Simulation summary

compound	symmetry	case	method	remark	result
polycrystalline iridium line, fcc, with a 1 nm non-conducting liner	-	trench twice as deep as wide, 295 K, diffuse walls, grain length a third of the conductor's width	LAK + a Boltzmann-Landauer line model	not checked against measurements; some of the line model's inputs missed their lab checks; the functionals differ widely on the bulk resistivity	resistance per length, 12 nm wide trench 1220 Ω/μm
α-phase In2Se3 monolayer	-	in a form that is polar, but stacked as AbBaC, on the polar form's lattice	LDA	not checked against measurements	energy relative to the polar phase 10.82 meV per 5-atom cell
electron-attachment-induced cleavage of vapor-phase SiHBr2 into neutral SiBr2 and the atomic hydrogen anion	-	-	B2GP-PLYP-D3(BJ)//ωB97X-D3(BJ)	not checked against measurements	minimum energy thermochemically required for the reaction at 0 K 1.50 eV
one Mg atom on unsupported monolayer h-BN with a hole formed by removing one N and its three neighbours, its 6 rim atoms each bonded to one H	-	adatom at its adsorption site, supercell with 74 sheet atoms	HSE06+rVV10 on r2SCAN+rVV10 geometries	-	HOMO energy referenced to vacuum at the atom-bearing face -5.17 eV; E_LUMO − E_vac (atom side) -1.58 eV
the reactant complex of the gas-phase reaction Al(CH3CH(CH3)O)(CH3)2 + HOSiH2OSiH2OH → Al(OSiH2OSiH2OH)(CH3)2 + CH3CH(CH3)OH	-	singlet; second reactant: a molecular model of a pair of neighbouring silanols; surface modeled: silica	ωB97X-D3(BJ)	-	Al-O internuclear distance for the bond broken in going from reactants to products 1.76 Å; bond order (Mayer) of the Al–O bond broken on going from reactants to products 0.86; H-O internuclear distance for the bond broken in going from reactants to products 0.99 Å; bond order (Mayer) of the H–O bond broken on going from reactants to products 0.85; Al–O distance (bond formed in the reaction) 3.64 Å; bond order (Mayer) of the Al–O bond formed on going from reactants to products 0.04
gas-phase reaction HfCl3(OtBu) → HfCl3(OH) + Me2C=CH2	-	-	CCSD(T)//PBE0-D3(BJ)	not checked against measurements	enthalpy of activation at 298 K (one step) 216.2 kJ mol⁻¹
amorphous multicomponent oxide with In, Ga and Zn cations in a mole ratio of 1:1:4	-	H atom (neighbours Zn at 1.72 Å (which has 3 O), Zn at 1.76 Å (4 O); nearest O at 2.41 and 2.44 Å) at interstitial H (charge 0; as H on metal; nearest metals Zn at 1.7 Å, Zn at 1.8 Å, Ga at 3.1 Å, Ga at 3.2 Å and Zn at 3.7 Å)	HSE06 on r2SCAN geometries	a learned potential made the glass; the structure isn't a minimum in HSE06; this form is never the stable one in HSE06	atomic s spin population ρ_s in the PAW sphere 0.195 electrons
F on O's site in amorphous InGaZnO4 (cooled at 270 K/ps)	-	at an O site originally bonded to Zn at 1.89 Å, Zn at 1.95 Å, Zn at 2.10 Å, In at 2.17 Å	HISS	a learned potential made the glass; not checked against measurements; one site in one model	V_O filling energy per ½F2 (charge 0 vacant, +1 occupied, ε_F at the CBM, negative if energy is released) -3.85 eV; V_O filling energy per ½F2 (charge +2 vacant, +1 occupied, ε_F at the CBM, negative if energy is released) -4.94 eV
protolysis reaction TaCl5(g) + (CH3)3CNH2(g) → Ta((CH3)3CNH)Cl4(g) + HCl(g)	-	-	ωB97X-D3(BJ)	-	Ta-N distance (new bond, first product) 1.92 Å; Mayer bond order between the newly bonded Ta and N atoms in the first product 1.37; Hirshfeld charge of Ta in the first product 0.64 e; r_H–Cl (new bond in product 2) 1.28 Å; MBO of the newly formed H–Cl bond in product 2 0.99
gas-phase negative-ion formation process CrF + e⁻ → F + Cr⁻	-	-	PBE0-D3(BJ)//ωB97X-D3(BJ)	not checked against measurements	minimum energy thermochemically required for the reaction at 0 K 4.44 eV
gaseous PbOCl2	-	name: dichlorooxolead	B2GP-PLYP-D3(BJ)//ωB97X-D3(BJ)	not checked against measurements	vertical ionization potential 10.44 eV; ionization energy (adiabatic) 10.07 eV; vertical electron affinity 2.49 eV; EA (adiabatic) 3.94 eV
H-terminated Ge(110) (one H per surface Ge atom)	-	etch step (*Ge)(*GeH)2GeH + HF(g) + HF(g) → (*Ge)(*GeH)2GeF + HF(g) + H2(g) (HF replacing H, with a second HF as the proton's relay), cell area 1.36 nm²	r2SCAN+rVV10	-	Ge-F distance at the transition state (a bond that the reaction forms) 2.19 Å; F-H distance at the transition state (a bond that the reaction forms) 1.12 Å; H-H distance at the transition state (a bond that the reaction forms) 0.87 Å; F-H distance at the transition state (a bond that the reaction breaks, shorter of two) 1.16 Å; F-H distance at the transition state (a bond that the reaction breaks, longer of two) 1.36 Å; scissile Ge–H bond length in the transition structure 1.86 Å
Al2O3 (amorphous, bare surface)	-	aniline adsorbed, surface cell area 1.11 nm²	ωB97M-V//r2SCAN+rVV10	not checked against measurements; one patch of a glass that a learned potential made	molecular adsorption energy (negative if bound) -1.88 eV
O-deficient site (V_O) with 2 H added, close to the a-Al2O3/a-InGa3Zn2O8 interface	-	2.6 Å deep in a-InGa3Zn2O8, measured from interface 1	HSE06	one site in one model	total spin moment in charge state +2 0.00 Bohr magnetons
bixbyite (Ia-3) In2O3 with a hydroxylated (111) face carrying bridging OH at an areal density of 3.4 nm⁻²	-	surface O atom (bonded to 3 In; 0.8 Å below the surface's top heavy atom; one of 9 alike)	r2SCAN ΔSCF on r2SCAN+rVV10 geometries	-	O 1s binding energy (referenced to the vacuum level, calibrated to one measured line) 533.67 eV; O 1s chemical shift referenced to the substrate's own O 1s line -0.20 eV; initial-state contribution to the O 1s core-level shift relative to the substrate peak -0.15 eV; relaxation contribution to the O 1s chemical shift with respect to the substrate peak -0.05 eV
ZnSe	F-43m	intrinsic stacking fault on (111), under 3% compressive strain along the plane's normal, counting the work against that constant stress	HSE06 on r2SCAN geometries	-	fault-induced potential step ΔV (electron potential energy), crossing towards the cation face 0.022 eV
SrTiO3 perovskite	-	+2% biaxially strained (111) film, Cc structure	r2SCAN+rVV10	not checked against measurements; functionals give different space groups	effective co-ordination number of titanium 5.6; largest Ti displacement magnitude u_max from ideal positions 0.14 Å; largest O displacement magnitude u_max from ideal positions 0.14 Å
the aqueous conversion of [Al(C5H7O2)(OH)(H2O)3]⁺ (octahedral, singlet, ligand bound by 2 carbonyl O) to [Al(C5H7O2)(OH)(H2O)2]⁺ (trigonal bipyramidal, singlet, ligand bound by 2 carbonyl O)	-	balanced by liquid water; ligand, in any protonation state: acetylacetonate	ωB97M-V/SMD//B3LYP-D4 with no outer waters	not checked against measurements	Gibbs energy change under standard-state conditions at 25 °C 10.9 kJ mol⁻¹
monoclinic ZrO2	P21/c	C on O's site, charge +2, spin 1, on the O site with 3 Zr at a mean 2.09 Å, about C1 symmetry, nucleus: Zr with 6 O at 2.09 to 2.26 Å and 1 C at 2.37 Å, 2.37 Å from the atom with the most spin	r2SCAN on HSE06 geometries	this charge is never the stable one; the ground state is unsure; the isotropic part is numerically unsure by about 3 MHz; the isotropic part lacks core polarization; in a test radical the isotropic part was over 25% off the all-electron value	a_iso(⁹¹Zr) -32.6 MHz
Ta2C	P-3m1, #164	vacancy-assisted silver migration, Ta-site substitutional–vacancy pair, vacancy also on the Ta site	RPBE on r2SCAN geometries	the same calculation in r2SCAN missed its lab check	E_a for diffusion at constant c_v 2.29 eV
gas-phase reaction CHCCHCHCCH → CHCCHCCCH + H	-	-	a collision-limit estimate on r2SCAN-D4//PBE0-D3(BJ) with Lindemann falloff	not checked against measurements	decadic logarithm of the maximum rate coefficient in s⁻¹ at 300 °C in 100 Pa of N2 -17.9
gas-phase dissociation Sc(OMe)2 → Sc(OMe) + OCH3	-	-	PBE0-D3(BJ)//ωB97X-D3(BJ)	not checked against measurements	0 K bond dissociation energy 4.58 eV
gaseous ReO3(OH)⁺	-	doublet, cation of: hydroxotrioxorhenium	ωB97X-D3(BJ)	-	zero-point vibrational energy (ZPVE) 0.597 eV; ω_min (harmonic) 177 cm^-1; highest ν_harm 3759 cm^-1
antipolar Pbca polymorph of Hf0.5Zr0.5O2 containing 12.5% vanadium in its cation sublattice and 6.25% nitrogen in its anion sublattice	-	zero external stress, random alloy modelled by one Hf14Zr14V4O60N4 SQS	r2SCAN	not checked against measurements	computed band gap (counting any defect levels) 2.35 eV